DFT results

Task: estimate the GGA-PBEsol result for Co$_{4}$NiAl$_{5}$ in #83 (ε$_{biax}$ = -1.2% in the (001) plane).
Answer: density of states N(E) averaged over approximately E$_{F}$ ± 0.2 eV 0.590 states/eV per atom, spin polarization near E$_{F}$ 16.54 %, largest local magnetic moment (spin contribution) 0.153 μ_B, strain energy 2.322 meV per atom and average in-plane stress (σ$_{xx}$ + σ$_{yy}$)/2 (tensile > 0) -2.422 GPa

Q: What does WC give for ordered In$_{0.75}$Ga$_{0.25}$Bi in #215?
A: The density of states N(E) averaged over approximately E$_{F}$ ± 0.2 eV is 0.135 states/eV per atom.

Task: estimate the GGA-PBE result for WC-type TaC.
Answer: density of states N(E) averaged over approximately E$_{F}$ ± 0.2 eV 0.816 states/eV per atom, ⟨v$_{F}$⟩ 3.702 10⁵ m/s, isotropic shear modulus μ (Hill approximation) 137.1 GPa, Young's modulus (Voigt–Reuss–Hill average) 356.4 GPa, stiffness matrix element C11 526.2 GPa and stiffness matrix element C12 172.4 GPa
In the lab, TaC (Fm-3m) shows a shear modulus of 221 GPa and a Young's modulus of 579 GPa.

Q: What does GGA-PBEsol give for WRuP$_{2}$ in #31?
A: The density of states N(E) averaged over approximately E$_{F}$ ± 0.2 eV is 0.608 states/eV per atom.

Task: estimate the GGA-PBE result for Sc$_{2}$Ni$_{2}$Sn in #127 (under uniaxial strain of -0.75% in the [001] direction).
Answer: density of states N(E) averaged over approximately E$_{F}$ ± 0.2 eV 0.699 states/eV per atom, strain energy 0.247 meV per atom and uniaxial stress (tension positive) -0.553 GPa

Task: estimate the GGA-PBEsol result for Ti$_{3}$GaN$_{4}$ in #156.
Answer: density of states N(E) averaged over approximately E$_{F}$ ± 0.2 eV 0.604 states/eV per atom

Task: estimate the r²SCAN result for TaOSe in Cmmm.
Answer: density of states N(E) averaged over approximately E$_{F}$ ± 0.2 eV 0.406 states/eV per atom

Task: estimate the vdW-DF-cx result for MoReS$_{4}$ in #160 (P = 4.5 GPa).
Answer: density of states N(E) averaged over approximately E$_{F}$ ± 0.2 eV 0.574 states/eV per atom